[PET-MAD-S 1.6 (machine-learned potential)] SrCaCu2P2 in P-3m1: Hill shear modulus = 49.38 GPa, isotropic Young's modulus in the Voigt–Reuss–Hill (VRH) scheme = 119.9 GPa, second-order elastic constant C11 = 159.4 GPa, second-order elastic constant C12 = 33.98 GPa, second-order elastic constant C13 = 38.21 GPa, second-order elastic constant C33 = 102.1 GPa
[r2SCAN] La5Ir2O12 (lanthanum iridium oxide) in C2/m, #12, Mn_Ir, substituted fraction x = 1/4: a-axis lattice constant = 12.88 Å, b-axis length = 6.126 Å, unit-cell parameter c = 7.688 Å, mean dopant–neighbour distance over the 6 closest atoms = 1.918 Å, relative variation of the volume per atom = -0.952 %
[PBEsol] triclinic CaSi2O5, Ga_Si (site 5 of 5), substituted fraction x = 1/8: net magnetic moment of the simulation cell (spin only) = 0.989 μ_B, largest local magnetic moment (spin contribution) = 0.286 μ_B
[r2SCAN] Rh-Cu-In compound RhCu2In in I-4m2, #119, neutral In_Rh, supercell size: 32 atoms: average outward movement of the atoms coordinating the defect site = 0.055 Å, largest displacement magnitude among host-lattice atoms = 0.128 Å
[HSE06] rhombohedral dibismuth triselenide, Hf_Bi, substituted fraction x = 1/14 (remark: doubtful: it includes the strain energy of another functional's geometry): substitution energy E_sub = -2.36 eV
[r2SCAN+SOC] Tl2SeI4 in I4/mmm, #139, (101) face, 11.7 Å slab (remark: doubtful: it includes the strain energy of another functional's geometry): surface energy per unit area = 0.07 J/m^2
[LDA] Sr-Mg-In compound Sr3MgIn in Cmcm, #63, (001) face, 8.7 Å slab: work function φ = 2.07 eV
[LDA] NbSiSe in P4/nmm, #129 (remark: doubtful: it includes the strain energy of another functional's geometry): ΔE_f = -0.72 eV/atom